Computed values

low-density amorphous structure of InGaZnO₄ at 5.53 grams per cubic centimetre, Zn atom (bonded to 4 O; 3.52 Å from the defect) at an O vacancy holding one H (charge +1; as H on metal; the missing O was bonded to 1 In and 2 Ga; nearest metals Ga at 1.7 Å, In at 2.2 Å, Ga at 2.5 Å, Zn at 3.0 Å and Ga at 3.5 Å)
functional: HSE06 on r2SCAN geometries
remark: such values missed their lab check; a learned potential made the glass
quadrupole coupling C_Q of ⁶⁷Zn: -15.6 MHz